First-principles data

crystal	space group	system	experimental value	method	remark	result
Sn<sub>2</sub>GeSi<sub>3</sub>N<sub>8</sub>	Pm, monoclinic	-	-	DFT (PBEsol)	doubtful	directional harmonic mean hole mass ⟨1/m<sub>h</sub>*⟩⁻¹ 1.559 mₑ
FeSeS	Pmn2<sub>1</sub>, orthorhombic	+2.4% isotropic strain within the (100) plane	-	DFT (PBEsol)	without LO-TO splitting	highest Γ-point phonon frequency 380 1/cm
Fe<sub>6</sub>TeSe<sub>5</sub>	R3, rhombohedral	under 2 GPa pressure	-	DFT-LDA	-	magnetic moment per atom 0.00 μB per atom
Mg<sub>5</sub>S<sub>4</sub>Te	I4/m, tetragonal	-	-	SevenNet-l3i5 (machine-learned potential)	-	heat of formation -1.24 eV/atom
C15 ZrMn<sub>2</sub>	-	-	-	DFT (PBE)	-	density of states within about 0.2 eV of the Fermi energy 1.069 states/eV per atom; spin polarization P close to the Fermi level 35.86 %; maximum atom-resolved spin moment 0.784 μB
Cd<sub>4</sub>BeZnSe<sub>2</sub>Te<sub>4</sub>	P3m1, trigonal	-	-	DFT (PBE)	doubtful: it includes the strain energy of another functional's geometry	heat of formation -0.34 eV/atom
NiFe	P-6m2, hexagonal	-	Fe0.5Ni0.5 (alloy, Fm-3m): ordered moment = 2.54 μB (single crystal, for Fe, 300 K, disordered, neutron scattering)	DFT (PBE)	-	density of states within about 0.2 eV of the Fermi energy 0.912 states/eV per atom; mean magnitude of the group velocity on the Fermi surface 3.331 10⁵ m/s; spin polarization P close to the Fermi level -40.78 %; maximum atom-resolved spin moment 2.361 μB
TlGaSeTe	Fmmm, orthorhombic	+2% uniaxial deformation along [100]	-	DFT (PBE)	-	d<sub>max</sub> from Tl to its first coordination shell 3.595 Å; mean ε<sub>trans</sub> -0.456 %